According to DFT-r2SCAN, an O atom (bonded to 2 In and 1 Ga at 1.86 to 2.16 Å) in amorphous oxide of In and Ga in the atomic ratio 1:1 (defect-free, melt-quenched sample 6) (remark: such values missed their lab check; a learned potential made the glass) has a ¹⁷O QCC (C_Q) of -3.09 MHz and an asymmetry η_Q of the quadrupole coupling tensor of 0.84.

According to r²SCAN ΔSCF, an O atom (of a hydroxyl; neighbours In at 2.11 Å (which has 5 O), In at 2.28 Å (5 O), In at 2.36 Å (5 O); H at 1.009 Å; 1.01 Å from the defect) at an O vacancy holding two H (charge +2; as one H on metal and a hydroxyl; the missing O was bonded to 3 In; nearest metals In at 1.9 Å, In at 2.3 Å, In at 2.7 Å, Zn at 3.3 Å and Zn at 3.4 Å) in amorphous oxide of In and Zn in the atomic ratio 1:1 (remark: a learned potential made the glass; includes a lasting rearrangement of the glass; without the cell's charged background, about 0.2 eV higher per unit of positive charge) has an O 1s XPS binding energy shift vs. the mean over O atoms in the defect-free film of 1.58 eV.

According to r²SCAN ΔSCF on r²SCAN+rVV10 geometries, an N atom (in C12H30N4W; bonded to C and W, and to Ta of the surface; one of 2 alike) of reacted W(NtBu)2(NMe2)2 (split into C10H24N3W (on N and Ta) and C2H6N (on Ta)) on TaN(100) (cubic, clean, distorted) (areal coverage of 0.65 per square nanometer) (remark: its lab check passed, but had no case like this; the thin slab distorts; the surface is metastable, as it has a lower form; the slab is probably too thin, so it may be 0.4 eV off; other products may be lower) has a N 1s core-level binding energy relative to E_F (calibrated against one experimental peak) of 397.68 eV, a N 1s BE shift from the substrate signal of -0.75 eV, an initial-state N 1s chemical shift referenced to the substrate signal of -1.13 eV and a final-state (screening) contribution to the N 1s binding energy shift from the substrate line of 0.38 eV.

At the TASK on r²SCAN geometries level, the R3m phase of InGaZnO4 with antimony impurities occupying 6.25% of the gallium lattice sites (7.7×10²⁰ per cm³) (layered host with Ga and Zn in separate planes, neutral periodic dopants, undoped r2SCAN lattice kept, Wyckoff site symmetry 3m, no SOC) (remark: not checked against measurements; another form is close in energy, and other methods may prefer it) shows a shift of the valence band maximum on doping, referenced to the host atomic cores of 0.005 eV, an unfolded spectral weight of the valence band maximum of 98 % and a Sb character of the VBM of 0.1 %.

According to DFT-r2SCAN, in-plane Cu diffusion at the Ir(111)/TiN(111) coincidence interface (Ti-terminated TiN) (16:13 supercell match, relative rotation 13.9°, with the strain (0.8% and 0.8%) applied to TiN) (remark: this method missed its lab check; an idealized interface; metastable, as the host can rebuild around the defect) has a Q ∥ [-101] (incl. any defect formation) of 3.78 eV, a Q ∥ [1-21] (incl. any defect formation) of 3.78 eV, a change in diffusion activation energy from bulk to boundary (direction of lowest activation energy) of -0.24 eV and a segregation-corrected activation energy difference, Q_gb + E_seg − Q_bulk (easiest direction) of -0.52 eV.

According to rev-vdW-DF2//r²SCAN+rVV10, the etch step *AlF2 + HF(g) → *AlF2-F + H (on 1 O), where F is shared with Al (HF splitting its H-F bond; once the site has reacted with 2 HF) on amorphous Al2O3 (bare surface) (at a site with one Al that starts bonded to F at 1.67, F at 1.75, O at 1.87, O at 1.89 and O at 1.94 Å, 1.11 nm² cell) (remark: not checked against measurements; a barrierless path may exist; a higher saddle may lie on the way; one patch of a glass that a learned potential made; the molecule first splits at other atoms; the saddle covers only a later part of the step) has an activation barrier from an intermediate of 0.70 eV and a transition-state energy relative to the separated reactants of -0.57 eV.

At the DFT-r2SCAN level, an O atom (bonded to 1 In and 2 Ga; 3.42 Å from the defect) at an O vacancy with one H 3.0 Å away (charge -1; as H on metal; the missing O was bonded to 3 Ga; the metals nearest to the vacant site are Ga at 1.4 Å, Ga at 1.7 Å, Ga at 2.2 Å, Ga at 3.5 Å and Ga at 3.5 Å) in amorphous oxide of In and Ga in the atomic ratio 1:5 (remark: such values missed their lab check; a learned potential made the glass; metals trap two of the electrons, and in HSE06 such forms are almost never as stable as charge +1; includes a lasting rearrangement of the glass) shows a ¹⁷O QCC (C_Q) of 4.48 MHz and an asymmetry η_Q of the quadrupole coupling tensor of 0.14.

At the HSE06 ΔSCF on r²SCAN+rVV10 geometries level, a surface In atom (bonded to 5 O, and to Cl of the adsorbate; 1.3 Å below the adsorbate-free surface's top heavy atom) beside reacted SiMe3Cl (split into C3H9FSi (with F from the slab, with no bond to the surface) and Cl (on In)) on fluorinated bixbyite In2O3(111) surface (3.4 bridging F/nm²) (areal coverage of 0.56 per square nanometer) (remark: its lab check passed, but had no case like this; its calibration, in a metal, may not carry over; other products may be lower) shows an In 3d5/2 BE (vs. E_vac of the adsorbate-free surface, one-point calibration to experiment) of 450.09 eV.

According to DFT-r2SCAN, interstitial Ar in ferroelectric LiNbO3 [R3c] (remark: the guest may have taken a host atom's site; this charge state isn't settled) has a nearest-neighbour distance d_NN of Ar (neighbour: O), charge -1 of 2.40 Å.

At the harmonic transition-state theory on optB88-vdW//rev-vdW-DF2 level, the reaction Ti(C6H6)2* → Ti(cyclo[CCHCHCHCHCH])(C6H6)* + H* on Si-terminated C54-TiSi2(111) precovered with 1.7 C6H6 per nm² (1.82 nm² cell) (remark: the same calculation in rev-vdW-DF2 missed its lab check on clean surfaces' barriers; the barrier may be too low, as DFT didn't follow the whole path; any barrier to entering the layer is left out; may be too fast, as any rise to the separated fragments isn't counted) shows a log10 of the reactive sticking probability at 300 °C, assuming no blocking by the layer of 0.0.

According to r²SCAN+rVV10 on rev-vdW-DF2 geometries, an ordered monolayer of the carboxylic acid C8H8O2 (R-COOH → RCOO* + ½ H2, R = benzyl) on unmodified silver (111) (grafting density 3.47 molecules/nm², 1 per simulation cell) (remark: this kind of calculation missed its lab check; such changes were mostly too negative) has a work function difference (coated minus uncoated) of -0.21 eV.

According to DFT-PBEsol, an AgLaP2S6 monolayer isostructural with monolayer CuInP2S6 (paraelectric phase, fully relaxed) (remark: not checked against measurements) has a relative energy (polar phase taken as zero) of 164.06 meV per 10-atom cell.

At the RPBE//rev-vdW-DF2 level, the reaction Si2H6* → 2 SiH3* on Si-terminated Mo3Si(110) precovered with 5.9 I per nm² (surface cell area 1.35 nm²) (remark: it may split as it lands; the layer rearranges into a higher form than its reference, and a lower one may exist; the reactant is unbound in this method, so this means little) shows an energy barrier for the surface reaction from the adsorbed initial state of 2.81 eV.

According to RPBE on rescaled r²SCAN geometries, an extra N atom in amorphous Ta50C25N25 (mean over cells, without zero-point energy) (remark: not checked against measurements; a most stable site has a host atom moved to another place, and a lower one may have been missed; a cell of the glass isn't fully settled; the settled glass's own saddles weren't calculated, which makes the barrier unsure; leaves out a cell with no converged saddle; exchange with the host's own atoms wasn't searched, and may be easier; for H in metallic glasses such barriers are mostly above the measured ones; a learned potential made the glass) has a diffusion barrier of 3.06 eV.

At the PBEsol ΔSCF on r²SCAN+rVV10 geometries level, a C atom (in CH5O3Si; bonded to 3 H and Si) of the adsorbed product of the step O-SiH2Me* + O3 → O-SiHMe(OOOH)* (earlier: SiH3Me binds at O-H and loses H as H2) on SiO2(101) (α-cristobalite, single SiOH: 4.9 nm⁻²) (areal coverage of 0.61 per square nanometer) (remark: its lab check passed, but had no case like this; the product may have lower forms) shows a C 1s BE (vs. E_vac of the adsorbate-free surface, one-point calibration to experiment) of 289.91 eV.

According to TASK, interstitial H near the interface of HfO2 on GaN(0001) (0.1 Å into the GaN from interface 2, the N face, (000-1), of GaN against HfO2, bonded to 1 N at charge +1, bonded to 3 Hf at charge -1) (remark: one site in one model; one charge is only metastable; the H stays a proton, with its electrons on the stack's own atoms; the same calculation in HSE06 missed its lab check) has a (+1/0) charge transition level above the VBM of GaN of 3.42 eV.

According to HSE06 on r²SCAN geometries, an O atom (bonded to 2 In and 1 Ga; 3.00 Å from the defect) at an O vacancy holding two H (charge 0; as two H on metals; the missing O was bonded to 2 In and 2 Ga; nearest metals Ga at 2.2 Å, In at 2.3 Å, In at 2.4 Å, Ga at 2.5 Å and In at 3.4 Å) in amorphous indium gallium zinc oxide with an atomic ratio of In:Ga:Zn = 2:3:1 (remark: such values missed their lab check; a learned potential made the glass) has a ¹⁷O QCC (C_Q) of 6.62 MHz.

At the r²SCAN ΔSCF level, a Hf atom (bonded to 6 O at 2.01 to 2.78 Å, 1 F at 2.14 Å and 1 N at 2.73 Å; bonded to the added F; 2.8 Å into the amorphous HfO2 from the electrode's outer plane) at F on O's site (2.0 Å into the amorphous HfO2 from the electrode's outer plane) in a stack of TiN(001)/a-HfO2/TiN(001) MIM structure (remark: atoms' shifts narrowly missed their lab check; one small model of the interface; the stack has a lower, rebuilt form; a final state screened by an electron from the metal, up to 1 eV under the poorly screened one; the oxide's binding energies are probably too high) shows an offset of the solid's Fermi-referenced Hf 4f binding energy from the vacuum-referenced Hf 4f ionization energy of gaseous HfF4 of -7.68 eV.

According to PW6B95-D3(BJ)//ωB97X-D3(BJ), the reaction of AlH(CH3)2 with HBr to form Al(CH3)2Br and H2 in the gas phase has a ΔH_rxn at 298 K of -161.4 kJ/mol.

According to DFT-r2SCAN, an O atom (bonded to 3 In and 1 Zn; 3.40 Å from the defect) at interstitial H (charge -1; as a hydroxyl; nearest metals In at 2.6 Å, Zn at 2.6 Å, Zn at 2.6 Å, In at 2.7 Å and In at 2.8 Å) in amorphous indium gallium zinc oxide with an atomic ratio of In:Ga:Zn = 2:1:2 (remark: such values missed their lab check; a learned potential made the glass; it may ionize in a larger cell; metals trap two of the electrons, and in HSE06 such forms are almost never as stable as charge +1) has a ¹⁷O QCC (C_Q) of -3.54 MHz and an asymmetry η_Q of the quadrupole coupling tensor of 0.64.

At the LAK on r²SCAN geometries level, an O atom (bonded to 4 In; 3.78 Å from the defect) at interstitial H (charge -1; as a hydroxyl; nearest metals Zn at 2.5 Å, In at 2.7 Å, In at 2.9 Å, In at 2.9 Å and In at 3.1 Å) in amorphous In-Zn oxide (In:Zn = 5:1) (remark: such values missed their lab check; a learned potential made the glass; it may ionize in a larger cell; metals trap two of the electrons, and in HSE06 such forms are almost never as stable as charge +1; includes a lasting rearrangement of the glass) shows a ¹⁷O QCC (C_Q) of -2.71 MHz.

According to DD-PBE0 on HSE06 geometries, a nitrogen-site vacancy adjacent to calcium replacing aluminum in w-aluminum nitride (charge +1, spin 1/2, about Cs symmetry, nucleus: N with 4 Al at 1.85 to 1.93 Å, 1.85 Å from the atom with the most spin, mean of 2 alike) has an isotropic ¹⁴N hfcc of 4.92 MHz, a ¹⁴N anisotropic hyperfine constant b (A∥ = a + 2b) of 1.05 MHz, a ¹⁴N nuclear quadrupole coupling constant of 0.57 MHz and a Voronoi spin population of the atom of 0.020 electrons.

At the transition-state theory on r²SCAN+rVV10 level, the reaction Si-C + CH3OH → Si-OCH3 + H-C of one molecule with one Si-C bond in SiBCN (amorphous, 8 at% H, model formula Si28B24N54C8H10) (one site chosen for a low TS energy: bond length 1.82 Å, Si under attack bound to 3 N and 1 C, departing C bound to 1 B and 2 Si at 106° and 133° from the bond) (remark: not checked against measurements; the glass is a bond-switching model; other bonds change too; this glass's gap and easiest reactions may be those of defects; the attacked bond doesn't fully break; counted from a lower form of the glass; no tunnelling or back reaction) shows a reaction rate per bond at 400 °C in equilibrium with a gas reservoir at 1 bar (log10 of the value in s⁻¹) of 4.8 and a reaction rate per bond at 900 °C in equilibrium with a gas reservoir at 1 bar (log10 of the value in s⁻¹) of 4.6.

According to r²SCAN on HSE06 geometries, Si on P's site in zinc-blende InP [F-43m] (charge 0, spin 1/2, about Cs symmetry, nucleus: P with 4 In at 2.56 to 2.57 Å, 4.2 Å from the atom with the most spin, mean of 2 alike) (remark: sensitive to the k-mesh; the isotropic part lacks core polarization) has a ³¹P isotropic hyperfine interaction a_iso of 26.3 MHz and a b(³¹P) (A∥ = a + 2b) of 19.4 MHz.

According to transition-state theory on RPBE with PBEsol's prefactor, a single Pd adatom at a close-packed step of Rh(100) (remark: the same calculation in r2SCAN+rVV10 missed its lab check on barriers) has a terrace diffusion hop rate per path at 25 °C of 6.0 s⁻¹, a terrace diffusion hop rate per path at 100 °C of 1400 s⁻¹, a terrace diffusion hop rate per path at 250 °C of 650000 s⁻¹ and a terrace diffusion hop rate per path at 400 °C of 2e+07 s⁻¹.

According to rev-vdW-DF2, dissociation of surface-bound cyclo[C(CHCH)CHCHCHCH] into cyclo[C(CHC)CHCHCHCH]* and H* on Ni2Al3(10-11) terminated by Al (remark: this method missed its lab check) has an energy barrier for the surface reaction from the adsorbed initial state of 0.92 eV.

At the ωB97X-D3(BJ) level, the transition state of the gas-phase protolysis Ta(OH)3I2 + H2O → Ta(OH)4I + HI (singlet path, step 1 of 2) shows an absolute value of the imaginary frequency of 76 cm-1 and a Hirshfeld partial charge summed over the first reactant's atoms of -0.14 e.

At the HSE06 on r²SCAN geometries level, InN (P63mc) with Se on 6.25% of the N sites (2.0×10²¹ cm⁻³) (periodic array of neutral dopants, at the undoped r2SCAN lattice, no spin-orbit coupling) (remark: this method missed its lab check) shows a calculated doping-induced band gap change between the host-like band edges of -0.128 eV.

According to DFT-HSE06, Na on Mg's site next to Ti on Mg's site in MgO [Fm-3m] (charge 0, spin 1/2, about Cs symmetry, nucleus: Ti with 6 O at 1.98 to 2.12 Å, part of the defect and with the most spin) (remark: not checked against measurements) has a ⁴⁷Ti QCC of 36.9 MHz and an asymmetry of the EFG tensor of 0.18.

According to DFT-r2SCAN, an O atom (bonded to 1 Ga and 2 Zn; 3.22 Å from the defect) at an O vacancy (charge 0; the missing O was bonded to 2 Ga and 1 Zn; nearest metals Ga at 1.2 Å, Ga at 1.7 Å, Zn at 2.7 Å, Ga at 3.1 Å and Zn at 3.3 Å) in amorphous oxide of Ga and Zn in the atomic ratio 1:1 (remark: not checked against measurements; a learned potential made the glass; with the core hole its sign may differ) has an initial-state ΔBE(O 1s) vs. the O mean in the defect-free film of -0.37 eV and an initial-state ΔBE(O 1s) vs. the same atom without the defect of 0.00 eV.

According to PBEsol on HSE06 geometries, a hydrogen interstitial adjacent to magnesium replacing titanium in anatase (titanium dioxide) (charge 0, spin 1/2, about Cs symmetry, nucleus: O with 2 Ti at 2.06 Å and 1 Mg at 2.18 Å, with the most spin) (remark: this charge is never the stable one) has an isotropic ¹⁷O hyperfine constant A_iso of -26.6 MHz, an A_dip(¹⁷O) (A∥ = A_iso + 2A_dip) of -103 MHz, a ¹⁷O NQCC of -11.1 MHz and a Voronoi spin population of the atom of 0.711 electrons.

According to DFT-r2SCAN, layered hexagonal GaN co-doped with 8.33 cat% Zn and 8.33 cat% Zr, held flat (0% biaxial strain relative to the wurtzite phase's (0001) plane, one Ga40Zn4Zr4N48 SQS cell) (remark: not checked against measurements) has a lattice parameter a of 3.231 Å and a lattice constant c of 5.069 Å.